DFT results

Within HSE, orthorhombic Al1 Ga2 In1 Mn2 (#25) (Pmm2 order with 100% unlike pairs) is found to have a net moment of 0.98 μB per atom.
Within GGA-PBEsol, triclinic Al5 Ir1 Ni3 Ru1 (#2) (P-1 order with 33% unlike pairs) is found to have a volume of 13.4 Å³ per atom.
C8H12O4 (P-1) (at 6 GPa) was studied in r2SCAN+D3(BJ)-ATM, where its theoretical band gap equals 3.47 eV.
Within r²SCAN, orthorhombic Ni1 O6 Sr2 Te1 (#71) (spins parallel) is found to have a net moment of 0.20 μB per atom.
Within r²SCAN, tetragonal Ge6 Ir4 Mn1 (#121) (on the lattice of MnCo4Ge6) is found to have a mean distance to the nearest neighbour of 2.297 Å and a mean distance from the Ir site to its 9 nearest neighbours of 2.479 Å.
tetragonal calcium peroxide (#141) was studied in MACE-MPA-0 (machine-learned potential), where its energy relative to the I4/mmm structure equals 518.3 meV/atom.
Within rev-vdW-DF2, tetragonal Br5 Cl1 Hf1 Rb2 (#107) (remark: doubtful) is found to have a mean electron mass of 1.26 electron masses.
rhombohedral As4 Ga1 In4 P1 (#160) was studied in GGA-PBEsol, where its energy of formation equals -0.18 eV per atom.
orthorhombic C26H18N4Ni (#36) (at 1.5 GPa) was studied in DD-RSH-CAM, where its theoretical band gap equals 2.79 eV.
alpha-UH2O4 (+3% biaxial strain in the (100) plane, other dimensions held) was studied in HSE, where its theoretical band gap equals 4.00 eV.
Within v2-sregTM, EuCu2Si2 (I4/mmm) (at 16 GPa) is found to have a net moment of 1.32 μB per atom.
Within rVV10, C7H3IN4 (P21) (at 3 GPa) is found to have a lowest optical phonon at the zone centre (negative if imaginary) of 39.38 cm⁻¹.
tetragonal Al1 Mo5 W4 (#123) was studied in MACE-MPA-0 (machine-learned potential), where its bulk modulus equals 272 GPa.
A15 niobium-germanium was studied in GGA-PBEsol, where its theoretical band gap equals 0.00 eV. In experiments on Nb3Ge (Pm-3n), the band gap is 0 eV (A15, a metal, no gap).
Within GGA-PBEsol, orthorhombic Cd5 Fe1 Zr6 (#71) (on the lattice of Zr6FeZn5) is found to have a mean distance to the nearest neighbour of 2.710 Å and a mean distance from the Cd site to its first shell of neighbours of 3.015 Å.
Within r2SCAN+rVV10, orthorhombic Fe2 Ni3 Pd3 (#47) (-3% biaxial strain in the (001) plane, other dimensions held) is found to have a density of states within about 0.2 eV of the Fermi level of 0.584 states/eV per atom, a spin polarisation near the Fermi level of -56.07 %, a largest spin moment on one atom of 3.341 μB, an orbital moment of the most magnetic element of 0.046 μB, an energy relative to the unstrained cell of 35.03 meV/atom and a mean in-plane stress, positive in tension of -16.08 GPa.